Relaxed structures from a DFT study of N on O's site near the interface of amorphous Al2O3 on amorphous InGaZn4O7

They can include metastable forms and reference structures, such as a clean host or a free molecule. Learned potentials proposed many of the starting structures, and made any amorphous part.

A periodic cell (Al104Ga22In22NO309Zn88, net moment 1 μB), relaxed in HSE06:
546
Lattice="11 11 0 -11 11 0 0 0 25.5228" pbc="T T T"
Zn 3.567 4.386 0.035
Al -7.382 12.345 0.03
Al 3.621 12.346 0.036
Zn 3.572 15.392 0.036
Zn 0.557 1.344 0.181
O -2.437 7.761 0.165
Zn 0.56 12.343 0.184
O -5.486 14.877 0.164
O 5.522 14.893 0.164
O -2.436 18.762 0.168
Al -0.311 4.59 0.33
Al -0.306 15.588 0.328
Zn 2.243 6.974 0.359
Zn -0.48 7.907 0.421
Zn -5.91 8.631 0.358
Zn 5.093 8.636 0.364
Zn 2.243 17.973 0.358
Zn -0.481 18.906 0.426
Ga -4.36 11.496 0.493
Ga 6.646 11.498 0.497
O -3.999 9.728 0.561
O 7.004 9.729 0.566
In -3.426 5.825 0.659
In -3.421 16.828 0.662
O -7.798 8.841 0.764
O 3.204 8.84 0.769
O 3 5.612 1.42
O -4.988 7.202 1.411
O 6.015 7.204 1.416
Zn -2.38 13.291 1.408
Zn 8.622 13.294 1.413
O 3 16.614 1.422
O -7.04 12.857 1.687
O 3.963 12.861 1.693
O -0.563 1.555 1.824
O -0.563 12.556 1.824
O -3.225 3.979 2.058
O -0.13 4.482 2.114
O 0.873 7.603 2.091
In -3.251 8.452 2.1
In 7.75 8.454 2.104
O -4.13 12.359 2.097
O 6.872 12.361 2.102
O -3.223 14.977 2.056
O -0.124 15.48 2.111
O 0.872 18.602 2.092
In -5.276 14.197 2.258
In 5.724 14.197 2.262
Zn 4.465 6.524 2.373
Zn 4.466 17.523 2.376
O -2.345 6.587 2.544
O -2.342 17.586 2.546
Zn 1.367 5.703 2.567
Zn -8.629 8.903 2.606
Zn 2.371 8.903 2.609
Zn 1.368 16.703 2.569
Zn -0.274 10.898 2.796
Zn 10.723 10.898 2.795
O -1.46 9.361 2.938
O -1.46 20.36 2.942
O -9.316 10.685 3.039
O 1.686 10.686 3.039
Ga -7.942 11.962 3.045
Ga 3.061 11.962 3.05
Zn 0.338 2.797 3.152
Zn 0.34 13.796 3.152
O 4.878 4.877 3.303
O 4.877 15.876 3.306
Zn -0.505 7.699 3.535
Zn -0.505 18.698 3.537
In -2.058 4.827 3.633
O -7.202 7.914 3.617
O 3.8 7.915 3.618
O -4.041 9.579 3.626
O 6.96 9.581 3.63
In -2.057 15.824 3.633
O 2.183 2.451 3.79
O -6.596 11.016 3.84
O 4.408 11.017 3.844
Zn -4.69 11.643 3.849
O 2.185 13.451 3.793
Zn 6.314 11.645 3.854
O 1.964 5.463 4.441
Zn -5.708 8.939 4.437
Zn 5.291 8.943 4.44
O -5.452 13.543 4.356
O 5.552 13.543 4.361
O 1.963 16.465 4.444
In 3.446 3.861 4.628
Ga -2.359 10.004 4.583
Ga 8.642 10.005 4.588
In 3.443 14.862 4.634
O -0.786 3.399 4.683
O -0.784 14.4 4.683
Zn -5.24 5.716 4.835
O -0.725 11.155 4.782
O 10.274 11.158 4.782
Zn -5.24 16.718 4.832
O 0.926 8.377 4.861
O 0.925 19.378 4.864
O -1.033 6.304 5.016
O -1.035 17.303 5.018
Zn 2.612 7.314 5.076
Zn 2.612 18.316 5.077
Zn -9.986 10.322 5.201
Zn 1.014 10.321 5.207
O -3.415 5.018 5.279
O -3.328 11.418 5.348
O -3.416 16.017 5.277
O 7.673 11.417 5.357
O -4.652 7.367 5.56
O 6.349 7.367 5.56
In 0.391 4.832 5.732
Zn -6.741 11.471 5.726
Zn 4.265 11.476 5.729
In 0.391 15.833 5.735
O -2.072 8.622 5.765
O -2.073 19.622 5.769
Ga -2.876 6.861 5.903
Zn -1.58 12.535 5.935
Zn 9.419 12.538 5.938
Ga -2.876 17.859 5.903
O -6.357 15.639 6.081
O 4.643 15.639 6.085
O -5.914 9.741 6.194
O 5.088 9.742 6.2
O -8.593 11.227 6.208
O 2.412 11.229 6.207
In -4.552 14.22 6.179
In 6.449 14.22 6.184
In -0.258 7.936 6.591
In -0.258 18.935 6.593
O 1.804 3.587 6.677
O 1.808 14.588 6.677
O 3.248 7.728 6.848
Zn -4.369 10.805 6.905
Zn 6.633 10.804 6.915
O 3.245 18.73 6.85
Zn 1.517 1.664 7.037
O -5.627 12.458 7.019
O 5.376 12.459 7.026
Zn 1.521 12.665 7.036
O -2.812 13.454 7.139
O 8.189 13.457 7.146
Zn -5.674 8.135 7.234
Zn 5.327 8.131 7.232
O 0.563 6.162 7.417
Zn 2.776 9.59 7.449
O 0.561 17.162 7.419
O 0.743 9.473 7.475
Zn -8.235 9.588 7.452
O 0.735 20.472 7.484
O -0.3 1.472 7.602
O -0.297 12.47 7.599
O -2.262 6.913 7.725
O -2.263 17.91 7.725
Zn 4.687 5.118 7.969
Zn 4.687 16.12 7.974
Zn 2.328 6.791 8.238
O -4.743 15.043 8.187
O 6.259 15.047 8.19
Zn 2.327 17.79 8.241
O -4.236 9.648 8.443
Ga 1.972 3.838 8.53
O -5.397 6.761 8.541
O 5.604 6.757 8.539
O 6.771 9.65 8.455
Zn -1.296 13.861 8.546
Ga 1.974 14.838 8.532
Zn -1.297 2.862 8.553
Zn 0.049 10.83 8.648
Zn -6.764 12.185 8.577
Zn 4.24 12.186 8.584
Zn 0.038 21.831 8.651
Zn -3.687 5.634 8.836
Zn -4.006 13.367 8.799
Zn 6.995 13.372 8.807
Zn -3.688 16.63 8.834
O -7.164 10.303 8.924
O 3.842 10.303 8.927
O -8.441 13.123 8.9
O 2.561 13.124 8.901
Zn -0.746 5.724 8.956
Zn -0.748 16.724 8.96
O 3.12 5.124 9.115
In -2.672 8.52 9.135
In 8.335 8.514 9.138
O 3.119 16.125 9.118
O -2.207 4.474 9.349
O -2.209 15.47 9.343
O 0.4 4.014 9.428
O 0.399 15.015 9.423
O -1.485 10.124 9.694
O 9.505 10.129 9.705
O 2.372 7.74 9.86
O -5.315 12.405 9.933
O 5.688 12.41 9.94
O 2.359 18.743 9.861
Zn -5.296 10.243 10.088
Zn 5.711 10.245 10.098
O -2.439 13.043 10.072
O 8.562 13.048 10.084
O -0.531 7.121 10.274
O -9.827 10.967 10.258
O 1.181 10.965 10.258
O -0.543 18.127 10.275
O -3.454 7.098 10.414
Zn -5.465 7.281 10.405
Zn 5.537 7.278 10.401
O -3.455 18.095 10.415
In -8.15 9.616 10.692
In 2.858 9.614 10.695
Ga -2.425 11.373 10.817
Ga 8.567 11.376 10.83
In -8.857 12.693 10.982
In 2.15 12.69 10.985
Ga -2.574 3.684 11.114
Ga 1.106 7.263 11.069
Ga -2.574 14.677 11.107
Ga 1.095 18.265 11.072
Zn 3.479 5.105 11.232
O -6.236 8.848 11.242
O 4.772 8.844 11.246
Zn 3.473 16.107 11.242
Zn 0.41 4.406 11.392
Zn -0.207 9.968 11.401
O -3.81 10.377 11.354
O 7.178 10.396 11.385
Ga -5.596 13.47 11.394
Ga 5.407 13.475 11.403
O -4.393 14.89 11.361
O 6.609 14.896 11.367
Zn 0.41 15.401 11.389
Zn -0.214 20.973 11.405
O -7.296 14.181 11.5
O 3.706 14.183 11.502
Zn -2.003 6.956 11.724
Zn -2.011 17.958 11.735
O -7.524 11.317 11.825
O 3.487 11.316 11.827
O -1.4 15.931 11.846
O -1.398 4.936 11.853
O 4.954 6.142 11.948
O -6.052 6.149 11.951
O 1.212 8.813 12.046
O 1.202 19.815 12.049
O 1.719 5.77 12.058
O 1.709 16.771 12.055
O 0.733 2.662 12.162
O -1.201 11.426 12.166
O 9.797 11.433 12.175
O 0.733 13.658 12.157
O -1.573 8.647 12.649
O -1.588 19.655 12.656
Zn -4.529 5.305 12.787
Zn -4.526 16.293 12.786
O -2.536 2.642 12.899
O -2.536 13.629 12.878
Zn -6.271 7.86 12.985
Zn 4.747 7.851 12.983
Zn -3.236 9.578 13.012
Zn 7.757 9.589 13.038
Ga -0.809 1.98 13.127
O -5.375 12.631 13.132
O 5.632 12.637 13.142
Ga -0.806 12.973 13.123
Al -6.889 11.535 13.424
Al 4.122 11.537 13.427
O -2.999 6.243 13.621
O -2.997 17.234 13.617
Zn 0.04 8.581 13.697
Zn 0.03 19.583 13.7
Zn -1.331 5.295 13.805
Zn -1.331 16.274 13.798
O 3.026 7.536 13.889
O 3.006 18.536 13.893
Al 2.023 6.076 14.037
Al 2.001 17.075 14.046
O -4.651 8.341 14.098
O 6.349 8.317 14.124
Ga -3.88 13.413 14.105
Ga 7.115 13.432 14.121
Zn -6.686 14.251 14.082
Zn 4.305 14.259 14.097
Zn 1.568 2.7 14.156
O 2.741 4.437 14.242
O 0.242 6.673 14.247
Zn 1.565 13.693 14.158
O 2.719 15.433 14.241
O 0.216 17.67 14.232
O -6.769 9.985 14.337
O 4.239 9.989 14.345
O -7.814 12.664 14.295
O 3.188 12.663 14.295
O -4.808 15.059 14.347
O 6.179 15.074 14.346
O 0.194 1.257 14.429
O -0.455 3.749 14.401
O 0.202 12.241 14.418
O -0.469 14.721 14.398
O -3.757 10.646 14.585
O 7.217 10.635 14.625
O 1.26 9.629 14.844
O 1.243 20.638 14.854
Al -3.436 7.324 14.977
Al -8.14 8.924 14.956
Al 2.872 8.921 14.954
Al -3.419 18.305 14.983
Al -5.187 9.783 15.237
Al 5.797 9.757 15.264
Al -10.634 11.011 15.567
Al 0.388 11 15.56
O -3.177 12.896 15.748
O 7.793 12.894 15.776
O -1.945 18.828 15.844
O -1.969 7.823 15.859
O -1.264 10.409 15.943
O 4.368 5.692 16.025
O 1.849 6.019 16.002
O 9.713 10.427 15.967
Al -2.837 11.19 15.95
Al 8.125 11.187 15.995
O 4.323 16.692 16.016
O 1.796 17.006 15.995
Al -0.234 3.791 16.116
Al 0.214 6.714 16.068
Al -0.257 14.768 16.118
Al -5.1 15.754 16.07
Al 5.881 15.788 16.061
Al 0.156 17.708 16.057
Al 2.976 4.44 16.154
O -4.23 6.399 16.219
O -6.414 14.244 16.166
O 4.588 14.249 16.17
Al 2.942 15.445 16.156
O 1.496 3.273 16.265
O 1.482 14.261 16.269
O -4.128 17.338 16.256
O -5.633 11.188 16.495
O -0.879 5.434 16.603
O -7.824 8.412 16.601
O 3.189 8.416 16.601
O 5.331 11.161 16.566
O -0.934 16.409 16.574
O -4.601 8.928 16.693
O 6.357 8.886 16.709
O -3.6 4.183 16.972
Al -1.267 8.964 16.968
O -3.637 15.113 17.02
Al -1.269 19.97 16.974
O 0.336 8.195 17.072
O 0.915 11.541 17.065
O -10.113 11.562 17.069
Al -6.178 12.768 17.096
Al 4.84 12.785 17.117
O 0.323 19.184 17.074
O -1.156 2.901 17.249
O -1.152 13.851 17.255
Al 3.507 6.494 17.408
Al 3.499 17.498 17.413
Al 1.608 2.017 17.533
Al 1.613 13.005 17.54
Al -3.04 13.489 17.534
Al 7.96 13.559 17.522
Al -2.502 16.369 17.525
Al -2.437 5.376 17.552
O 7.733 11.002 17.733
O -3.218 11.059 17.7
Al -4.591 7.469 17.774
Al 6.417 7.461 17.816
Al 1.926 8.655 17.838
Al 1.911 19.649 17.834
O 3.074 4.728 17.94
Al -4.881 10.282 17.944
O -7.73 12.532 17.931
O 3.284 12.539 17.946
O 3.058 15.735 17.939
Al 6.08 10.244 17.984
O -4.865 13.289 18.226
O 6.169 13.352 18.204
O -5.984 6.575 18.435
O 5.016 6.568 18.444
O -3.23 6.61 18.555
O 2.416 7.195 18.629
O -3.23 17.601 18.585
O 2.411 18.199 18.634
O -1.515 9.441 18.668
O -1.521 20.43 18.672
O -8.827 10.038 18.841
O 2.221 10.036 18.845
O 1.088 2.951 18.93
O 1.089 13.947 18.933
Al -0.808 3.082 19.105
O -1.837 4.588 19.106
O 5.983 8.825 19.088
O -5.053 8.855 19.066
O -2.219 12.913 19.119
O 8.785 12.905 19.078
Al -0.812 14.088 19.105
O -1.835 15.586 19.083
Al 8.935 11.143 19.239
Al -2.04 11.152 19.246
O 5.089 11.14 19.325
N -5.867 11.161 19.322
Al -7.715 11.344 19.253
Al 3.329 11.344 19.251
Al 2.513 4.188 19.495
Al 2.503 15.188 19.491
Al -5.261 14.094 19.729
Al 5.736 14.106 19.719
O -4.553 15.691 20.047
O -4.555 4.702 20.05
O 1.136 5.296 20.075
Al -5.815 5.941 20.073
Al 5.19 5.931 20.081
O 0.731 8.412 20.146
Al -0.995 8.516 20.064
O -7.056 14.102 20.114
O 3.942 14.113 20.106
O 1.135 16.297 20.077
Al -2.816 16.622 20.149
Al -1.006 19.501 20.065
Al -2.832 5.64 20.15
O 0.719 19.407 20.166
Al 2.027 6.958 20.336
O -0.315 11.257 20.266
O 10.649 11.253 20.265
Al 2.021 17.962 20.338
Al -9.849 10.145 20.427
Al 1.188 10.144 20.428
O -1.688 7.017 20.46
O -1.666 17.991 20.47
O 3.57 5.575 20.639
Al -5.958 8.648 20.57
Al 5.044 8.641 20.576
O -3.199 10.807 20.574
O 7.752 10.816 20.557
O 3.57 16.582 20.638
O -8.604 11.431 20.788
O 2.451 11.422 20.79
O -0.474 3.029 20.942
Al 6.102 11.349 20.861
Al -4.838 11.374 20.922
O -0.47 14.037 20.946
O -7.685 8.336 20.978
O 3.315 8.333 20.978
O 5.904 13.074 21.143
O -5.14 7.163 21.18
O 5.853 7.155 21.194
O -5.064 13.109 21.181
Al 0.567 4.359 21.422
Al 0.569 15.366 21.427
O -1.494 20.184 21.643
Al -0.258 1.428 21.668
O -1.454 9.187 21.657
O -5.688 9.986 21.656
O 5.298 9.989 21.658
Al -0.245 12.437 21.667
Al 4.26 13.634 21.845
Al -6.726 13.631 21.851
O 2.181 3.766 22.042
O -2.624 5.554 22.019
O 2.187 14.765 22.043
O -2.631 16.545 22.022
O 1.837 6.64 22.139
O 1.838 17.639 22.14
Al -1.968 7.3 22.189
Al -2.56 10.49 22.232
Al 8.406 10.494 22.223
Al -1.975 18.295 22.189
O -10.071 10.084 22.365
O 0.96 10.072 22.361
Al 3.281 5.333 22.507
O -1.746 12.135 22.538
O 9.234 12.132 22.526
Al 3.285 16.335 22.505
Al -8.664 11.325 22.574
Al 2.355 11.321 22.58
Al -8.019 8.064 22.744
Al 2.981 8.066 22.746
O -7.044 12.141 22.754
O 3.964 12.151 22.769
O -6.291 15.082 22.828
O 4.715 15.081 22.819
O 1.06 1.624 22.936
O 1.076 12.62 22.928
O -0.216 4.815 22.96
O -3.364 7.938 23.003
O 7.633 7.923 23.014
O -4.155 11.335 22.963
O 6.837 11.328 22.989
O -0.215 15.821 22.962
Al -5.02 7.219 23.074
Al 5.975 7.211 23.085
O -6.782 6.825 23.155
O 4.213 6.823 23.162
Al -2.046 4.591 23.338
O -0.561 7.487 23.273
Al -2.044 15.59 23.342
O -0.564 18.493 23.269
Al -0.373 9.302 23.367
Al -5.945 10.561 23.374
Al 5.071 10.566 23.381
O -3.439 14.385 23.408
O 7.557 14.384 23.399
Al -0.391 20.307 23.371
O -7.749 9.847 23.474
O 3.263 9.847 23.483
Al -3.095 12.666 23.541
Al 7.898 12.664 23.545
Al 0.82 17.359 23.65
Al 0.823 6.354 23.651
Al 1.642 3.269 23.766
Al 1.652 14.268 23.768
O -2.029 9.946 23.895
O 8.959 9.947 23.888
Al -4.957 15.216 24.005
Al 6.044 15.221 24
O 2.276 5.091 24.085
O -5.246 8.87 24.077
O 5.756 8.867 24.082
O 2.282 16.091 24.085
O -4.459 5.882 24.206
O 1.941 7.869 24.214
O -4.465 16.876 24.22
O 1.94 18.869 24.212
Al -3.298 8.889 24.546
Al 7.699 8.888 24.548
O -7.989 13.732 24.755
O 3.016 13.735 24.763
Al -8.884 9.57 24.993
Al 2.124 9.572 24.997
O 0.392 3.169 25.094
O -1.923 4.748 25.119
O 0.303 9.536 25.076
O -5.952 11.414 25.065
O 5.049 11.412 25.078
O 0.394 14.166 25.088
O -1.919 15.748 25.122
O 0.296 20.534 25.079
O -2.988 12.467 25.263
O 8.015 12.475 25.267
O 0.348 6.155 25.419
O 0.35 17.156 25.417
O -8.827 11.318 25.492
O 2.177 11.32 25.497
